## Hg4CdAs2I4 in P21, monoclinic
HSE06 results
calculated max. energy gap near EF: 1.674 eV
calculated ε(lowest unoccupied) − ε(highest occupied): 1.674 eV

## NiAs-type barium oxide, Lu_Ba center, 1 in 18
r²SCAN results
calculated max. energy gap near EF: 2.921 eV
calculated ε(lowest unoccupied) − ε(highest occupied): 0.000 eV
measured: undoped BaO (rocksalt, Fm-3m): band gap 4.0 eV

## Ga4P3As in P2221, neutral Ga vacancy (next to 2 As and 2 P), 32-atom cell
LDA results
calculated max. energy gap near EF: 0.954 eV
calculated ε(lowest unoccupied) − ε(highest occupied): 0.000 eV
measured: GaP0.75As0.25 (alloy, F-43m): band gap 2.12 eV (300 K, indirect, single-crystal epitaxial film, optical measurement)

## corundum-type In2O3 in R-3c
HSE06 results
calculated max. energy gap near EF: 2.779 eV
calculated ε(lowest unoccupied) − ε(highest occupied): 2.779 eV
measured: optical gap 3.7 eV (corundum (α))

## Zr3Rb6S2F16 in P1, triclinic, close pair
HSE06 results
calculated max. energy gap near EF: 3.961 eV
calculated ε(lowest unoccupied) − ε(highest occupied): 3.961 eV

## SiSTe in P-1, triclinic
DD-PBE0 results
calculated max. energy gap near EF: 2.638 eV
calculated ε(lowest unoccupied) − ε(highest occupied): 2.638 eV

## Pb2SrCs2Se4 in C2/m, monoclinic
HISS+SOC results
calculated max. energy gap near EF: 1.709 eV
calculated ε(lowest unoccupied) − ε(highest occupied): 1.709 eV

## ScTeI, nanosheet
r²SCAN+rVV10 results
calculated max. energy gap near EF: 1.164 eV
calculated ε(lowest unoccupied) − ε(highest occupied): 1.164 eV

## NiTa2O6 in P42/mnm, Mg substituting for Ni, 1 in 4
DD-RSH-CAM results
calculated max. energy gap near EF: 4.916 eV
calculated ε(lowest unoccupied) − ε(highest occupied): 4.916 eV
net μ_spin per cell: 6 Bohr magnetons
largest local spin magnetic moment μ_spin: 1.829 Bohr magnetons

## B4P2AsSb in Pmm2, orthorhombic
HSE06 results
calculated max. energy gap near EF: 1.320 eV
calculated ε(lowest unoccupied) − ε(highest occupied): 1.320 eV

## GaIn7GeP7 in P1, triclinic, far pair
HSE06 results
calculated max. energy gap near EF: 0.631 eV
calculated ε(lowest unoccupied) − ε(highest occupied): 0.000 eV

## Ga2AgS3I in Cm, monoclinic, P_S center (next to 2 Ag and 2 Ga), 1 in 15
HISS results
calculated max. energy gap near EF: 1.436 eV
calculated ε(lowest unoccupied) − ε(highest occupied): 1.436 eV
net μ_spin per cell: 1 Bohr magnetons
largest local spin magnetic moment μ_spin: 0.397 Bohr magnetons

## thoreaulite (SnTa2O6), Fe_Sn center, 1 in 4
r²SCAN+rVV10 results
calculated max. energy gap near EF: 1.320 eV
calculated ε(lowest unoccupied) − ε(highest occupied): 1.320 eV

## Al3BP3Sb in Amm2, orthorhombic, Sn_Sb center, 1 in 4
LDA results
calculated max. energy gap near EF: 0.378 eV
calculated ε(lowest unoccupied) − ε(highest occupied): 0.000 eV

## Cd2Mg2Se3Te in Cm, monoclinic
DD-RSH-CAM results
calculated max. energy gap near EF: 2.428 eV
calculated ε(lowest unoccupied) − ε(highest occupied): 2.428 eV

## PbKP in P63mc, hexagonal
PBEsol results
calculated max. energy gap near EF: 0.545 eV
calculated ε(lowest unoccupied) − ε(highest occupied): 0.545 eV

## Na2CsP in Pmmn, orthorhombic, Va_P (q = 0) center, 32-atom cell
HSE06 results
calculated max. energy gap near EF: 0.760 eV
calculated ε(lowest unoccupied) − ε(highest occupied): 0.000 eV

## stannite-type SnCdCu2Te4, Ga_Cd center, 1 in 4
HSE06 results
calculated max. energy gap near EF: 0.306 eV
calculated ε(lowest unoccupied) − ε(highest occupied): 0.000 eV

## Cu2MgP2O8 in P1, triclinic, P_i (q = 0) center, 26-atom cell
GAM results
remark: doubtful: the moment doesn't fit the electron count, so bands are partly filled on this k-mesh
calculated max. energy gap near EF: 2.395 eV
calculated ε(lowest unoccupied) − ε(highest occupied): 0.000 eV

## Al2Te3 in I41md
HSE06 results
calculated max. energy gap near EF: 2.461 eV
calculated ε(lowest unoccupied) − ε(highest occupied): 2.461 eV
measured: Al2Te3 (phase not stated): band gap 2.4 eV

## PbSrNa2Cl6 in R3, rhombohedral
r²SCANh results
calculated max. energy gap near EF: 5.460 eV
calculated ε(lowest unoccupied) − ε(highest occupied): 5.460 eV

## MgPbSSe in P-6m2, neutral S-on-Se antisite, 32-atom cell
evGW0@r²SCAN results
calculated max. energy gap near EF: 1.220 eV
calculated ε(lowest unoccupied) − ε(highest occupied): 1.220 eV

## ZnBa2N2 in I4/mmm, tetragonal, Ba_i (q = 0) center, 25-atom cell
PBE0 results
calculated max. energy gap near EF: 1.098 eV
calculated ε(lowest unoccupied) − ε(highest occupied): 0.000 eV

## cadmium silicon phosphide in I-42d, tetragonal
HSE06 results
calculated max. energy gap near EF: 1.999 eV
calculated ε(lowest unoccupied) − ε(highest occupied): 1.999 eV
measured: band gap 2.2 eV

## GaIn2As2Sb in Pmm2, orthorhombic, Al_Ga center (next to 4 As), 1 in 4
HSE12 results
calculated max. energy gap near EF: 0.584 eV
calculated ε(lowest unoccupied) − ε(highest occupied): 0.584 eV

## cadmium indate in I41/amd, tetragonal, Gd_In center, 1 in 8
PBEsol results
calculated max. energy gap near EF: 0.801 eV
calculated ε(lowest unoccupied) − ε(highest occupied): 0.801 eV

## Al3GaP2As2 in R3m, rhombohedral
optPBE-vdW results
calculated max. energy gap near EF: 1.519 eV
calculated ε(lowest unoccupied) − ε(highest occupied): 1.519 eV

## AgIn3As2S2 in P-4m2, neutral In vacancy (next to 4 As), 32-atom cell
r²SCAN+D3(BJ) results
calculated max. energy gap near EF: 0.403 eV
calculated ε(lowest unoccupied) − ε(highest occupied): 0.000 eV

## InGaPSb in I212121, As substituting for P, 1 in 8
r²SCAN+D3(BJ) results
calculated max. energy gap near EF: 0.665 eV
calculated ε(lowest unoccupied) − ε(highest occupied): 0.665 eV

## Hg2SiS4 in I-4, tetragonal, Al_Hg center (site 2 of 2), 1 in 10
MVS results
calculated max. energy gap near EF: 2.253 eV
calculated ε(lowest unoccupied) − ε(highest occupied): 0.000 eV

## Mg2CuAlSe4 in I-42m, Ag substituting for Mg, 1 in 8
PBEsol results
calculated max. energy gap near EF: 1.330 eV
calculated ε(lowest unoccupied) − ε(highest occupied): 0.000 eV

## GaInO3 II, Te_Ga center, 12.5% Te
r²SCAN results
remark: doubtful: the moment doesn't fit the electron count, so bands are partly filled on this k-mesh
calculated max. energy gap near EF: 1.257 eV
calculated ε(lowest unoccupied) − ε(highest occupied): 0.000 eV
measured: undoped GaInO3 (β-Ga2O3 type, C2/m): band gap 3.3 eV (approximate)